DFT results

| Crystal | Case | Method | Remark | Result |
|---|---|---|---|---|
| Ru(0001) at a terrace loading of 4.0 F/nm² | etch step *RuF + *F → RuF2(g) (the Ru is an adatom, and takes F from the terrace), 1.01 nm² slab cell | r²SCAN+rVV10 | not checked against measurements; the open-shell product is less sure | energy of reaction with the products at infinite separation 4.05 eV; desorption energy of the volatile product 3.72 eV; ΔE_des of the volatile product from its most stable adsorbed configuration located 3.95 eV |
| bare TiN(100) | reaction SiPh(OMe)3 → C9H13O3Si* + H* (by C-H scission, with the H going to the surface's N; SiPh(OMe)3 = trimethoxy(phenyl)silane), 1.16 nm² cell | optB88-vdW//r²SCAN+rVV10 | not checked against measurements | ΔE_r for forming the adsorbed products from the non-interacting reactants -1.08 eV |